Simulation summary

formula & space group & case & theory & phonon frequency below which 50% of the heat is carried for a grain size of 100 nm [cm-1] & phonon frequency below which 90% of the heat is carried for a grain size of 100 nm [cm-1] \\
\hline
Nb3O7F & #8 & evaluated at temperature T = 300 K & r²SCAN & 126 & 469 \\